Calculated properties

DFT (r2SCAN) predicts that Zr2PdZn2 (space group C2/m) has a bare conduction-electron plasma energy E<sub>p</sub> of 3.14 eV, a lowest of the three principal unscreened plasma energies of 2.84 eV, a position of the lowest plasmon resonance of 14.40 eV, a plasmonic quality factor −ε<sub>1</sub>/ε<sub>2</sub> at 633 nm of 0.31, an opaque-surface solar absorptance α<sub>sol</sub> of 38 % and a visible light transmission (VLT) through a 10 nm film of 26 %.
DFT (r2SCAN) predicts that Ba<sub>2</sub>Au<sub>3</sub>In<sub>4</sub>Sn (space group No. 115) has a bare conduction-electron plasma energy E<sub>p</sub> of 4.22 eV, a lowest of the three principal unscreened plasma energies of 3.01 eV, a position of the lowest plasmon resonance of 10.42 eV, a plasmonic quality factor −ε<sub>1</sub>/ε<sub>2</sub> at 633 nm of 0.43, an opaque-surface solar absorptance α<sub>sol</sub> of 38 % and a visible light transmission (VLT) through a 10 nm film of 31 %.
DFT (r2SCAN) predicts that Hf3Rh2CuGaAl2 (space group Amm2) has a bare conduction-electron plasma energy E<sub>p</sub> of 3.48 eV, a lowest of the three principal unscreened plasma energies of 1.61 eV, a position of the lowest plasmon resonance of 17.19 eV, an opaque-surface solar absorptance α<sub>sol</sub> of 42 %, a visible light transmission (VLT) through a 10 nm film of 20 % and a width of the photon-energy range with hyperbolic dispersion of 0.37 eV.
DFT (r2SCAN) gives Y<sub>3</sub>Mg<sub>3</sub>CuZnGa (space group No. 174) a bare conduction-electron plasma energy E<sub>p</sub> of 3.15 eV, a lowest of the three principal unscreened plasma energies of 2.58 eV, a position of the lowest plasmon resonance of 12.50 eV, a plasmonic quality factor −ε<sub>1</sub>/ε<sub>2</sub> at 633 nm of 0.31, an opaque-surface solar absorptance α<sub>sol</sub> of 38 % and a visible light transmission (VLT) through a 10 nm film of 26 %.
DFT (r2SCAN) gives Ni<sub>4</sub>PtCu<sub>15</sub> (space group No. 123) a bare conduction-electron plasma energy E<sub>p</sub> of 5.89 eV, a plasmonic quality factor −ε<sub>1</sub>/ε<sub>2</sub> at 633 nm of 0.42, an opaque-surface solar absorptance α<sub>sol</sub> of 32 %, a visible light transmission (VLT) through a 10 nm film of 23 %, a width of the photon-energy range with hyperbolic dispersion of 0.00 eV and an avg. Im ε<sub>inter</sub> for λ from 800 to 2500 nm of 35.
DFT (r2SCAN) gives BaPd2InAl (space group P4/nmm) a bare conduction-electron plasma energy E<sub>p</sub> of 4.76 eV, a lowest of the three principal unscreened plasma energies of 3.25 eV, a position of the lowest plasmon resonance of 10.67 eV, a plasmonic quality factor −ε<sub>1</sub>/ε<sub>2</sub> at 633 nm of 1.0, an opaque-surface solar absorptance α<sub>sol</sub> of 31 % and a visible light transmission (VLT) through a 10 nm film of 41 %.
DFT (r2SCAN) gives Pd2ZnAl6 (space group C2/m) a bare conduction-electron plasma energy E<sub>p</sub> of 5.16 eV, a lowest of the three principal unscreened plasma energies of 4.77 eV, a position of the lowest plasmon resonance of 16.44 eV, a plasmonic quality factor −ε<sub>1</sub>/ε<sub>2</sub> at 633 nm of 0.91, an opaque-surface solar absorptance α<sub>sol</sub> of 25 % and a visible light transmission (VLT) through a 10 nm film of 18 %.
DFT (r2SCAN) gives Y<sub>6</sub>MgRh<sub>2</sub> (space group No. 71) a bare conduction-electron plasma energy E<sub>p</sub> of 1.57 eV, a lowest of the three principal unscreened plasma energies of 1.18 eV, a position of the lowest plasmon resonance of 11.58 eV, a plasmonic quality factor −ε<sub>1</sub>/ε<sub>2</sub> at 633 nm of 0.13, an opaque-surface solar absorptance α<sub>sol</sub> of 42 % and a visible light transmission (VLT) through a 10 nm film of 26 %.
DFT (r2SCAN) gives ZrAg<sub>2</sub>Zn (space group No. 99) a bare conduction-electron plasma energy E<sub>p</sub> of 4.74 eV, a lowest of the three principal unscreened plasma energies of 3.78 eV, a position of the lowest plasmon resonance of 11.95 eV, a plasmonic quality factor −ε<sub>1</sub>/ε<sub>2</sub> at 633 nm of 0.57, an opaque-surface solar absorptance α<sub>sol</sub> of 37 % and a visible light transmission (VLT) through a 10 nm film of 33 %.
DFT (r2SCAN) predicts that CaRu2Ga3 (space group Cmcm) has a bare conduction-electron plasma energy E<sub>p</sub> of 3.74 eV, a lowest of the three principal unscreened plasma energies of 2.77 eV, a position of the lowest plasmon resonance of 14.46 eV, a plasmonic quality factor −ε<sub>1</sub>/ε<sub>2</sub> at 633 nm of 0.55, an opaque-surface solar absorptance α<sub>sol</sub> of 41 % and a visible light transmission (VLT) through a 10 nm film of 43 %.
DFT (r2SCAN) predicts that Ca<sub>2</sub>Cu<sub>3</sub>AlSi<sub>4</sub> (space group No. 115) has a bare conduction-electron plasma energy E<sub>p</sub> of 4.84 eV, a lowest of the three principal unscreened plasma energies of 2.09 eV, a position of the lowest plasmon resonance of 15.47 eV, an opaque-surface solar absorptance α<sub>sol</sub> of 47 %, a visible light transmission (VLT) through a 10 nm film of 27 % and a width of the photon-energy range with hyperbolic dispersion of 0.05 eV.
DFT (r2SCAN) predicts that La<sub>2</sub>Au<sub>3</sub>ZnSi<sub>4</sub> (space group No. 115) has a bare conduction-electron plasma energy E<sub>p</sub> of 3.81 eV, a lowest of the three principal unscreened plasma energies of 2.74 eV, a position of the lowest plasmon resonance of 13.55 eV, an opaque-surface solar absorptance α<sub>sol</sub> of 43 %, a visible light transmission (VLT) through a 10 nm film of 22 % and a width of the photon-energy range with hyperbolic dispersion of 0.00 eV.
DFT (r2SCAN) gives Nb<sub>2</sub>C (space group No. 62) a bare conduction-electron plasma energy E<sub>p</sub> of 2.29 eV, a lowest of the three principal unscreened plasma energies of 2.12 eV, a position of the lowest plasmon resonance of 20.95 eV, an opaque-surface solar absorptance α<sub>sol</sub> of 44 %, a visible light transmission (VLT) through a 10 nm film of 20 % and a width of the photon-energy range with hyperbolic dispersion of 0.00 eV.
DFT (r2SCAN) predicts that Zr<sub>5</sub>Cu<sub>4</sub>Al (space group No. 123) has a bare conduction-electron plasma energy E<sub>p</sub> of 3.19 eV, a lowest of the three principal unscreened plasma energies of 3.05 eV, a position of the lowest plasmon resonance of 14.37 eV, a plasmonic quality factor −ε<sub>1</sub>/ε<sub>2</sub> at 633 nm of 0.12, an opaque-surface solar absorptance α<sub>sol</sub> of 42 % and a visible light transmission (VLT) through a 10 nm film of 27 %.
DFT (r2SCAN) predicts that La<sub>6</sub>Ag<sub>5</sub>Sn (space group No. 71) has a bare conduction-electron plasma energy E<sub>p</sub> of 2.60 eV, a lowest of the three principal unscreened plasma energies of 2.41 eV, a position of the lowest plasmon resonance of 11.10 eV, a plasmonic quality factor −ε<sub>1</sub>/ε<sub>2</sub> at 633 nm of 0.35, an opaque-surface solar absorptance α<sub>sol</sub> of 42 % and a visible light transmission (VLT) through a 10 nm film of 37 %.
DFT (r2SCAN) predicts that Ba2Au6GaBi (space group C2/m) has a bare conduction-electron plasma energy E<sub>p</sub> of 3.63 eV, a lowest of the three principal unscreened plasma energies of 2.30 eV, a position of the lowest plasmon resonance of 9.27 eV, a plasmonic quality factor −ε<sub>1</sub>/ε<sub>2</sub> at 633 nm of 0.49, an opaque-surface solar absorptance α<sub>sol</sub> of 38 % and a visible light transmission (VLT) through a 10 nm film of 33 %.
DFT (r2SCAN) predicts that MgAg<sub>5</sub> (space group No. 12) has a bare conduction-electron plasma energy E<sub>p</sub> of 8.51 eV, a position of the lowest plasmon resonance of 7.18 eV, a plasmonic quality factor −ε<sub>1</sub>/ε<sub>2</sub> at 633 nm of 8.1, an opaque-surface solar absorptance α<sub>sol</sub> of 10 %, a visible light transmission (VLT) through a 10 nm film of 56 % and a width of the photon-energy range with hyperbolic dispersion of 0.00 eV.
DFT (r2SCAN) predicts that V<sub>4</sub>CAs<sub>2</sub>N (space group No. 164) has a bare conduction-electron plasma energy E<sub>p</sub> of 3.25 eV, a lowest of the three principal unscreened plasma energies of 3.13 eV, a position of the lowest plasmon resonance of 21.95 eV, a plasmonic quality factor −ε<sub>1</sub>/ε<sub>2</sub> at 633 nm of 0.06, an opaque-surface solar absorptance α<sub>sol</sub> of 42 % and a visible light transmission (VLT) through a 10 nm film of 24 %.
r2SCAN+rVV10 gives TaBS (space group No. 166) a bare conduction-electron plasma energy E<sub>p</sub> of 2.96 eV, a lowest of the three principal unscreened plasma energies of 0.32 eV, a position of the lowest plasmon resonance of 23.03 eV, an opaque-surface solar absorptance α<sub>sol</sub> of 55 %, a visible light transmission (VLT) through a 10 nm film of 39 % and a width of the photon-energy range with hyperbolic dispersion of 0.01 eV.
DFT (r2SCAN) gives YMg2Ag2 (space group I4/mmm) a bare conduction-electron plasma energy E<sub>p</sub> of 6.20 eV, a lowest of the three principal unscreened plasma energies of 5.78 eV, a position of the lowest plasmon resonance of 10.36 eV, a plasmonic quality factor −ε<sub>1</sub>/ε<sub>2</sub> at 633 nm of 0.79, an opaque-surface solar absorptance α<sub>sol</sub> of 27 % and a visible light transmission (VLT) through a 10 nm film of 36 %.
r2SCAN+rVV10 gives CoPt<sub>2</sub>Te<sub>6</sub> (space group No. 162) a bare conduction-electron plasma energy E<sub>p</sub> of 3.76 eV, a lowest of the three principal unscreened plasma energies of 3.05 eV, a position of the lowest plasmon resonance of 18.90 eV, a plasmonic quality factor −ε<sub>1</sub>/ε<sub>2</sub> at 633 nm of 0.02, an opaque-surface solar absorptance α<sub>sol</sub> of 42 % and a visible light transmission (VLT) through a 10 nm film of 19 %.
DFT (r2SCAN) predicts that Sc<sub>4</sub>Ir<sub>2</sub>PdGa (space group No. 166) has a bare conduction-electron plasma energy E<sub>p</sub> of 4.86 eV, a lowest of the three principal unscreened plasma energies of 4.47 eV, a position of the lowest plasmon resonance of 13.36 eV, a plasmonic quality factor −ε<sub>1</sub>/ε<sub>2</sub> at 633 nm of 0.21, an opaque-surface solar absorptance α<sub>sol</sub> of 43 % and a visible light transmission (VLT) through a 10 nm film of 46 %.
r2SCAN+rVV10 predicts that NbBi2 (space group C2/m) has a bare conduction-electron plasma energy E<sub>p</sub> of 1.63 eV, a lowest of the three principal unscreened plasma energies of 1.41 eV, a position of the lowest plasmon resonance of 17.18 eV, an opaque-surface solar absorptance α<sub>sol</sub> of 46 %, a visible light transmission (VLT) through a 10 nm film of 15 % and a width of the photon-energy range with hyperbolic dispersion of 0.00 eV.
DFT (r2SCAN) predicts that CaPd<sub>4</sub>Sn<sub>12</sub> (space group No. 204) has a bare conduction-electron plasma energy E<sub>p</sub> of 3.27 eV, a position of the lowest plasmon resonance of 13.07 eV, a plasmonic quality factor −ε<sub>1</sub>/ε<sub>2</sub> at 633 nm of 0.30, an opaque-surface solar absorptance α<sub>sol</sub> of 30 %, a visible light transmission (VLT) through a 10 nm film of 16 % and an avg. Im ε<sub>inter</sub> for λ from 800 to 2500 nm of 66.
DFT (r2SCAN) predicts that ScPtAg (space group No. 63) has a bare conduction-electron plasma energy E<sub>p</sub> of 4.51 eV, a lowest of the three principal unscreened plasma energies of 2.84 eV, a position of the lowest plasmon resonance of 11.25 eV, a plasmonic quality factor −ε<sub>1</sub>/ε<sub>2</sub> at 633 nm of 0.12, an opaque-surface solar absorptance α<sub>sol</sub> of 45 % and a visible light transmission (VLT) through a 10 nm film of 30 %.
DFT (r2SCAN) gives SrYCu10 (space group Pmmm) a bare conduction-electron plasma energy E<sub>p</sub> of 5.32 eV, a lowest of the three principal unscreened plasma energies of 3.89 eV, a position of the lowest plasmon resonance of 7.52 eV, a plasmonic quality factor −ε<sub>1</sub>/ε<sub>2</sub> at 633 nm of 0.93, an opaque-surface solar absorptance α<sub>sol</sub> of 28 % and a visible light transmission (VLT) through a 10 nm film of 41 %.
DFT (r2SCAN) predicts that Ca<sub>4</sub>NiZn<sub>3</sub> (space group No. 25) has a bare conduction-electron plasma energy E<sub>p</sub> of 4.09 eV, a lowest of the three principal unscreened plasma energies of 2.93 eV, a plasmonic quality factor −ε<sub>1</sub>/ε<sub>2</sub> at 633 nm of 0.91, an opaque-surface solar absorptance α<sub>sol</sub> of 30 %, a visible light transmission (VLT) through a 10 nm film of 41 % and an avg. Im ε<sub>inter</sub> for λ from 800 to 2500 nm of 30.
DFT (r2SCAN) gives La<sub>8</sub>Ag<sub>2</sub>Ga (space group No. 12) a bare conduction-electron plasma energy E<sub>p</sub> of 2.45 eV, a lowest of the three principal unscreened plasma energies of 2.35 eV, a position of the lowest plasmon resonance of 10.95 eV, a plasmonic quality factor −ε<sub>1</sub>/ε<sub>2</sub> at 633 nm of 0.53, an opaque-surface solar absorptance α<sub>sol</sub> of 33 % and a visible light transmission (VLT) through a 10 nm film of 23 %.
DFT (r2SCAN) gives Ca3PtAl3Ge2 (space group P-62m) a bare conduction-electron plasma energy E<sub>p</sub> of 3.31 eV, a lowest of the three principal unscreened plasma energies of 2.90 eV, a position of the lowest plasmon resonance of 14.22 eV, an opaque-surface solar absorptance α<sub>sol</sub> of 50 %, a visible light transmission (VLT) through a 10 nm film of 21 % and a width of the photon-energy range with hyperbolic dispersion of 0.00 eV.
DFT (r2SCAN) predicts that RuCu<sub>5</sub>Zn<sub>6</sub> (space group No. 71) has a bare conduction-electron plasma energy E<sub>p</sub> of 5.32 eV, a lowest of the three principal unscreened plasma energies of 4.15 eV, a position of the lowest plasmon resonance of 13.48 eV, a plasmonic quality factor −ε<sub>1</sub>/ε<sub>2</sub> at 633 nm of 0.82, an opaque-surface solar absorptance α<sub>sol</sub> of 29 % and a visible light transmission (VLT) through a 10 nm film of 27 %.
r2SCAN+rVV10 predicts that BaSrPdIn (space group No. 160) has a bare conduction-electron plasma energy E<sub>p</sub> of 3.29 eV, a lowest of the three principal unscreened plasma energies of 2.79 eV, a position of the lowest plasmon resonance of 6.41 eV, a plasmonic quality factor −ε<sub>1</sub>/ε<sub>2</sub> at 633 nm of 0.80, an opaque-surface solar absorptance α<sub>sol</sub> of 41 % and a visible light transmission (VLT) through a 10 nm film of 54 %.
r2SCAN+rVV10 predicts that Y<sub>4</sub>Bi<sub>2</sub>N (space group No. 139) has a bare conduction-electron plasma energy E<sub>p</sub> of 3.24 eV, a lowest of the three principal unscreened plasma energies of 2.77 eV, a position of the lowest plasmon resonance of 12.40 eV, an opaque-surface solar absorptance α<sub>sol</sub> of 55 %, a visible light transmission (VLT) through a 10 nm film of 55 % and a width of the photon-energy range with hyperbolic dispersion of 0.00 eV.